First-principles data

Sc(Me-amd)2 adsorbed on Al/Sc-terminated Al3Sc(111), Me-amd: N,N'-dimethylacetamidinate / optB88-vdW//rev-vdW-DF2 (remark: the same calculation in rev-vdW-DF2 missed its lab check) / formation energy referenced to solid Sc and gas-phase CH4, NH3 and H2 3.89 eV
α-Si3N4, substitutional Zr on the Si site, substitutional on Wyckoff letter c (multiplicity 6), nitrogen coordination number 4, mean neighbour distance 1.74 Å / DD-RSH-CAM / no-phonon line energy for hole trapping by the defect in charge state -1 5.62 eV / relaxation energy for hole capture in charge state -1 0.86 eV / mean energy of the phonons coupled to hole capture by a centre of charge -1 91 meV / lower bound on the electron–phonon coupling strength (Huang–Rhys S) for hole capture at defect charge -1 9.5 / classical hole capture barrier from the configuration coordinate diagram (initial charge -1) 6.57 eV / emission maximum assuming radiative hole capture by a center of charge -1 4.76 eV